DFT results

At the harmonic transition-state theory on optB88-vdW//rev-vdW-DF2 level, the reaction (CH3)3CNH2* → CH3C(CH2)(CH3)NH2* + H* on Ru(0001) precovered with 7.9 CO per nm² (1.02 nm² cell) (remark: the same calculation in rev-vdW-DF2 missed its lab check on clean surfaces' barriers; any barrier to entering the layer is left out; may be too fast, as any rise to the separated fragments isn't counted) shows a log10 γ (reaction probability per gas-phase collision with the surface, no blocking by the layer, 300 °C) of 0.0.
At the harmonic transition-state theory on r2SCAN+rVV10//rev-vdW-DF2 level, the dissociation of adsorbed BI3 into adsorbed BI2 and I on Mo(321) (remark: the same calculation in rev-vdW-DF2 missed its lab check on barriers; the saddle is mainly another motion than the bond's breaking; a reactant or product has no intact minimum; further bonds break past the saddle) shows a log10 of the reactive uptake coefficient per gas-surface collision at T = 300 °C of 0.0.
According to harmonic transition-state theory on RPBE//rev-vdW-DF2, the reaction Rh(EtCp)(cod)* → Rh(cyclo[C(CHCH3)CHCHCHCH])(cod)* + H* on Rh(211) precovered with 7.3 CO per nm² (1.78 nm² cell, cod: 1,5-cyclooctadiene) (remark: the barrier may be too high, as the path starts above the reactants' lowest state; may be too fast, as any rise to the separated fragments isn't counted) has a log10 γ (reaction probability per gas-phase collision with the surface, no blocking by the layer, 300 °C) of -48.0.
According to harmonic transition-state theory on r2SCAN+rVV10//rev-vdW-DF2, CH3CH2OH* → CH2CH2OH* + H* on EtCp-precovered Ir(111) (1.9 EtCp/nm²) (surface cell area 1.61 nm²) (remark: the same calculation in rev-vdW-DF2 missed its lab check on clean surfaces' barriers; any barrier to entering the layer is left out) has a log10 γ (reaction probability per gas-phase collision with the surface, no blocking by the layer, 300 °C) of -3.7.